Within RPBE//rev-vdW-DF2, OH adsorbed on Mo(110) precovered with 1.1 PhMe per nm² (1.75 nm² cell) (remark: the same calculation in rev-vdW-DF2 missed its lab check on clean surfaces; the clean surface's cell may differ in width) is found to have a change in adsorbate binding energy from the clean surface (positive = weakened, negative = strengthened) of 0.06 eV.